Computed values

With r²SCAN, we obtain for rhombohedral BiCa₂O₆Ta (#146) a density of 6.72 g cm⁻³, an energy above the convex hull of competing phases of 42 meV per atom and an atomization energy per atom of 5.93 eV per atom. With r²SCAN, we obtain for monoclinic Pt₆Sn₅ (#15) an atomic volume of 19.7 A^3/atom. Calculations on baddeleyite-type NOTa with r²SCAN yield an E_ST(h⁺) of 0.09 eV and a depth of the hole polaron level of 0.46 eV. With HSE, we obtain for triclinic Cl₃₆MnNa₁₈V₅ (#2) an E_f of -1.80 eV per atom. Calculations on tetragonal Al₂Cd₂Ni₃ (#139) with RPA on RPBE's orbitals, for r2SCAN's lowest face yield a surface energy γ (RPA) of 0.96 J/m2. With r2SCAN+U, we obtain for Ba2Sr2Ni8V8O31F (P1) an atomic volume of 12.1 A^3/atom. With r²SCAN, we obtain for tetragonal BiIr₃Sc₂ (#129) an E_f of -0.57 eV per atom. With r²SCAN, we obtain for CrZr31O15N33 (P1) a density of 5.74 g cm⁻³. With r²SCAN, we obtain for the (111) face of cubic FeGeIrRu (#216) a specific surface energy of 2.09 J/m2. Calculations on CsNb16V9Cr12Si6Sb2 (P-6m2) with r²SCAN yield a magnetic moment of 0.00 μB/atom. Calculations on monoclinic BBe₃N₄OP (#4) with r2SCAN+rVV10 yield a magnetic moment of 0.00 μB/atom. Calculations on tetragonal CsRh₄₈Te₈ (#111) with r2SCAN+rVV10 yield an elongation ratio of the Wulff shape of 1, a flatness of the equilibrium crystal shape of 7.03, a proportion of the equilibrium particle surface occupied by the dominant facet type of 79 %, a weighted surface energy γ̄ (Wulff shape) of 0.62 J/m2, an E_form (5 nm NP) of 0.066 eV per atom and a degree of sphericity of the equilibrium crystal habit of 0.53. With r²SCAN, we obtain for hexagonal N₂TaZr (#194) an atomic volume of 11.2 A^3/atom. With r²SCAN, we obtain for monoclinic Pt₃W (#8) a bulk modulus B_0 of 301 GPa. Calculations on rhombohedral GeO₅Sr₃ (#160) with HSE yield a calculated band gap E_g of 5.23 eV. Calculations on CdZn3O4 (P21) with r2SCAN+rVV10 yield a magnetic moment of 0.00 μB/atom. With r²SCAN, we obtain for orthorhombic I₂Mn₁₀Pd₃₃Rh (#38) an atomic volume of 15.8 A^3/atom. Calculations on orthorhombic GaSn₂Y (#63) with r²SCAN yield a magnetic moment of 0.00 μB/atom. With HSE, we obtain for orthorhombic CFe₂ScSi (#63) a calculated band gap E_g of 0.00 eV. Calculations on gallium substituting for zinc (Ga_Zn) in orthorhombic MoN₄Zn₃ (#31) with the study of a defect in HSE06 (on r2SCAN's structures) yield a HSE06 depth of the defect's deepest level from the nearer band edge of 0.40 eV and a gallium donor binding energy below the conduction band edge with the HSE06 hybrid functional of 0.40 eV. Calculations on trigonal F₂NZr₂ (#164) with r²SCAN yield an E_f of -2.69 eV per atom. With HSE, we obtain for NASICON NaO₁₂P₃Ti₂ a magnetic moment of 0.00 μB/atom. Calculations on the (111) face of orthorhombic PdPt₂Si (#62) with r²SCAN yield a specific surface energy of 1.61 J/m2. With r2SCAN+rVV10, we obtain for Cs2PtTe2 (Immm) a magnetic moment of 0.00 μB/atom. Calculations on triclinic F₇GeIn (#2) with r²SCAN yield an E_f of -2.69 eV per atom. Calculations on the (210) face of cubic OsSiW (#216) with r²SCAN yield a specific surface energy of 2.87 J/m2. With LDA, we obtain for monoclinic Au₃Pt₅Zn₄ (#10) an atomic volume of 14.5 A^3/atom. Calculations on hexagonal C₄Mo₃Ta (#194) with r²SCAN yield an E_f of -0.25 eV per atom. Calculations on monoclinic As₂GeMoO₁₅Ta₂ (#13) with r2SCAN+D4 yield an atomic volume of 12.1 A^3/atom. With r²SCAN, we obtain for the (100) surface of Li2SrBr4 (P-1) a specific surface energy of 0.17 J/m2. Calculations on cubic CaLiSb (#216) with r2SCAN+rVV10 yield a magnetic moment of 0.00 μB/atom. Calculations on TlCu16Ga7B8S32 (P-4) with r2SCANh yield a magnetic moment of 0.00 μB/atom.